Mg₂Cu(0 1 0) surface (Fddd, orthorhombic), film thickness 4.5 Å by DFT-LDA => work function φ 3.8 eV
ordered Ge₀.₃₇₅Si₀.₆₂₅ (Pm, monoclinic), As_{Si} defect (site 1 of 5), dopant: As, 20% by GFN1-xTB (tight binding) => calculated HOMO-LUMO gap 0.000 eV
SnSi₃GeC₃ (Cm, monoclinic) by DFT (r2SCAN) => ΔHf 0.3 eV/atom
CoNiSi₂(1 0 0) surface (Pmn2₁, orthorhombic), film thickness 7.9 Å by vdW-DF-C09 => work function φ 4.5 eV
In₂GaSb₃(0 1 0) surface (Imm2, orthorhombic), film thickness 13.5 Å by DFT (r2SCAN) => E_surf 0.5 J/m²
YLuSi₂O₇ (C2, monoclinic), neutral Va_{Si} defect, 33-atom simulation cell, with respect to the elemental phases by DFT (PBEsol) => formation enthalpy 16.0 eV
monoclinic HfO2 (P21/c), (010) surface, 5.2 Å film by DFT (PBE) (remark: doubtful: it includes the strain energy of another functional's geometry) => E_surf 2.5 J/m²
HfZrSn₂S₈ (Pm, monoclinic), two-dimensional crystal, 2-layer slab by rev-vdW-DF2 => conduction-band effective mass 0.67 m0
Bi3SbTe6, sheet by HSE06@PBE => calculated E_gap 1.3 eV
MgZnO2 (P3m1), neutral Mg interstitial, under +2% of biaxial strain in the (0001) plane, 36-atom cell by DFT (PBEsol) => calculated largest spacing between adjacent energy levels near the Fermi level 1.122 eV, calculated HOMO-LUMO gap 0.708 eV; vs lab value: Mg0.5Zn0.5O (alloy): band gap 4.5 eV (film)
MoSBr(0 0 1) surface (F4̄3m, cubic), film thickness 5.0 Å by DFT (PBE) => EA 4.5 eV
YGa₂N₃ (Cmc2₁, orthorhombic) by DFT (PBEsol) => volume per atom 13 Å³ per atom
TaSe₂, Bi_{Se} defect in a sheet, 1 out of 24 by revPBE => calculated HOMO-LUMO gap 0.000 eV
CuSb₂AlTe₅ (P3m1, trigonal), neutral Va_{Te} defect (site 1 of 5), 36-atom supercell by PBE+D3(BJ) => average outward relaxation of the first-neighbor shell around the defect 0.128 Å, maximum host-atom displacement 0.186 Å
GeSi₂N₄ (Pm, monoclinic), B_{Ge} defect (site 1 of 2), 1 out of 4 by DFT (PBEsol) (remark: doubtful: the moment doesn't fit the electron count, so bands are partly filled on this k-mesh) => calculated largest spacing between adjacent energy levels near the Fermi level 3.558 eV, calculated HOMO-LUMO gap 0.000 eV
Ru₂PtNi(0 1 0) surface (C2/m, monoclinic), film thickness 6.7 Å by SevenNet-l3i5 (machine-learned potential) => E_surf 2.1 J/m²
ordered Cd₀.₂₅Hg₀.₇₅I₂ (Pmm2, orthorhombic) by DFT-LDA => mh* (harmonic average over directions) 0.442 m0
GaSc₂AlO₆ (R3, rhombohedral) by MACE-MPA-0 (machine-learned potential) => Voigt–Reuss–Hill shear modulus 87.38 GPa, Hill-averaged Young's modulus 224.7 GPa, elastic stiffness c11 336.1 GPa, elastic stiffness c12 156.0 GPa, elastic stiffness c13 97.03 GPa, elastic stiffness c33 240.9 GPa
LiAgH₂F₄ (P2/m, monoclinic) by DFT (PBEsol) => volume per atom 10 Å³ per atom
Cu(1 1 0) surface (Fm3̄m, cubic), film thickness 8.7 Å by DFT (PBEsol) => work function φ 4.5 eV; vs lab value: work function 4.5 eV (single crystal, (110) face, angle-resolved photoemission)
HfGeO4 (Cmmm), (100) surface, 6.5 Å film by DFT (PBEsol) => ionization potential 8.1 eV
TiGeO₄ (C2/c, monoclinic), vanadium-for-Ti substitution, 1 out of 4 by PBE0 (remark: doubtful) => calculated largest spacing between adjacent energy levels near the Fermi level 3.684 eV
ordered Cd₀.₈Hg₀.₂S(112̄0) surface (R3m, rhombohedral), film thickness 4.2 Å by DFT-LDA => EA 4.3 eV
ordered InSe₀.₅S₀.₅, Sb_{Se} defect in a sheet, 1 out of 8 by hybrid DFT (HSE06) => calculated largest spacing between adjacent energy levels near the Fermi level 1.474 eV, calculated HOMO-LUMO gap 0.792 eV, net magnetic moment of the simulation cell (spin only) 1 μB, largest atomic spin magnetic moment 0.262 μB
Co2HfSi2 (I4/mmm), As substituting for Si, 1 in 10 by RPBE => D(E) averaged from about 0.4 eV below to about 0.4 eV above EF 0.553 states/eV per atom
Si2CGe (R3m), Ga substituting for Si (3-fold site), 1 in 14 by DFT (PBEsol) (remark: doubtful) => D(E) averaged from about 0.4 eV below to about 0.4 eV above EF 0.202 states/eV per atom
Hf₃CN₂ (P3̄m1, trigonal), Si_{C} defect, 1 out of 4 by DFT-LDA => a 3.235 Å, c 7.884 Å, average distance from the dopant site to its 6 nearest neighbors 2.410 Å, ΔV_atom/V_atom 4.139 %
InAl2BSb4 (R3m), (11-20) surface, 8.4 Å film by DFT (r2SCAN) => ionization potential 4.8 eV
Ru₂Fe₂PdNi₃ (P4mm, tetragonal), Ag_{Ni} defect (site 2 of 3), dopant: Ag, 16.7% by DFT (PBEsol) => D(E) averaged from about 0.4 eV below to about 0.4 eV above EF 1.238 states/eV per atom, spin polarization near EF -23.01 %, net magnetic moment of the simulation cell (spin only) 15.53 μB, largest atomic spin magnetic moment 2.893 μB
B20-type MnGe(0 0 1) surface, film thickness 6.9 Å by RPBE => work function φ 4.2 eV
SrHfZn₂ (P4/mmm, tetragonal) by MACE-MPA-0 (machine-learned potential) (remark: without LO-TO splitting) => highest phonon wavenumber at q = 0 (without LO–TO splitting) 141 1/cm
Nb₂CN (Pmmn, orthorhombic), neutral Cᵢ defect, 32-atom simulation cell, with respect to the elemental phases by DFT (r2SCAN) (remark: doubtful: it includes the strain energy of another functional's geometry) => formation enthalpy 4.8 eV